DFT results

SnO2 in the amorphous state, reaction Sn-O + NH3 → Sn-NH2 + H-O of one molecule with one Sn-O bond, representative Sn–O bond of 2.12 Å, attacked Sn 6-coordinated by O, leaving O bonded to 4 Sn at 95°, 100° and 117° to the bond, product state; r2SCAN+rVV10 (remark: a learned potential made the glass; other bonds change too); attacked-Sn Bader charge: 2.53 e; QTAIM charge of the leaving O atom: -1.31 e; net atomic charge of the molecule's N from Bader analysis: -1.35 e; Bader charge of the transferred hydrogen: 0.64 e